[r2SCAN+rVV10] CaMgBr₄ in #10: volume = 29.5 Å³/atom
[r2SCAN meta-GGA] Pd₅Ag in #65: width of hyperbolic range = 0.00 eV, mean interband ε2 from 800 to 2500 nm = 43
[HSE06 hybrid DFT] CsTl₂MoCl₈ in #10: theoretical band gap = 0.48 eV
[r2SCAN+rVV10] C₈H₁₀CuNS in #146: elastic constant (C15) = 1.1 GPa
[r2SCAN meta-GGA] LaScTaIr2 in I-4m2: wavelength (dip in reflectance) = 460 nm, reflectance (dip in reflectance) = 43 %
[HSE06 hybrid DFT] NaBaPdH3 in P63/mmc: theoretical least direct gap = 2.76 eV, theoretical band gap with spin-orbit coupling = 2.34 eV
[r2SCAN meta-GGA] MnNi₂Pt in #123 (remark: metallic, and in good metals electrons carry most of the heat): bulk over shear modulus = 1.96, longitudinal sound speed = 5.19 km/s, transverse sound speed = 2.86 km/s, mean sound speed = 3.19 km/s, Debye temperature = 408 K, minimum lattice thermal conductivity = 1.1 W/(m K)
[r2SCAN+rVV10] Rb₃YAc₂Se₆ in #12: theoretical band gap = 2.64 eV
[r2SCAN+rVV10] BaGeSiS₄ in #11: theoretical band gap = 2.76 eV
[r2SCAN meta-GGA] Y₄ZnSe₂S in #10: electrons per atom (filled shells, Y 4d) = 2.2, band centre from the Fermi level (filled shells, Y 4d) = -2.76 eV, electrons per atom (filled shells, Zn 3d) = 9.9, band centre from the Fermi level (filled shells, Zn 3d) = -7.23 eV, electrons per atom (filled shells, Se 4p) = 4.6, band centre from the Fermi level (filled shells, Se 4p) = -4.64 eV
[r2SCAN+rVV10] Cs₅TcO₄F₂ in #38: net magnetic moment = 0.00 μB/atom
[r2SCAN meta-GGA] La₄Cu₅Sb₈ in #99: formation energy = -0.76 eV/atom
[r2SCAN meta-GGA] NiAsSe in #198: shear modulus = 61.3 GPa, Young's modulus = 155 GPa, Poisson ratio = 0.26, density = 7.08 g/cm³, hydrostatic bulk modulus = 109 GPa, universal anisotropy index = 0.11; vs measured: NiAsSe (jolliffeite, Pa-3): density 7.1 g/cm³ (calculated from X-ray cell)
[r2SCAN meta-GGA] CaNiRuGe₂ in #119: theoretical band gap = 0.00 eV
[r2SCAN meta-GGA] Sc2Fe12P7 in Pm: electrons per atom (filled shells, Sc 3d) = 2.1, band centre from the Fermi level (filled shells, Sc 3d) = -2.91 eV, electrons per atom (filled shells, Fe 3d) = 6.8, band centre from the Fermi level (filled shells, Fe 3d) = -2.81 eV, electrons per atom (filled shells, P 3p) = 3.9, band centre from the Fermi level (filled shells, P 3p) = -5.40 eV
[r2SCAN meta-GGA] Mg3Ga4 in Immm: reflectance (450 nm) = 85 %, reflectance (550 nm) = 83 %, reflectance (633 nm) = 79 %, reflectance (650 nm) = 79 %